Computed values

r2SCAN gives the point defect Fe_Pd in AgPdZn2 (P4/mmm) (substitution level 1/8) a density of states within about 0.4 eV of the Fermi energy of 0.311 states/eV per atom, a spin polarisation near the Fermi level of -2.50 %, a total spin magnetic moment of the cell of 2.367 μ_B and a largest local spin magnetic moment μ_spin of 2.686 μ_B. rev-vdW-DF2 predicts that the point defect V_Se⁰ (site 7 of 8) in MoNb2Se8W (P3m1) (36-atom supercell) has a density of states within about 0.4 eV of the Fermi energy of 0.377 states/eV per atom.